Calculated properties

- Al2STe2 in Imm2: SCAN atomic volume 29.3 Å3/atom
- In7Zn5 in Pmm2: r2SCAN atomic volume 21.3 Å3/atom